Computed values

orthorhombic SrSc2O4 in Cmcm
functional: DD-r2SCANH
calculated width of the largest electronic gap close to EF: 5.471 eV
calculated electronic gap between occupied and empty levels: 5.471 eV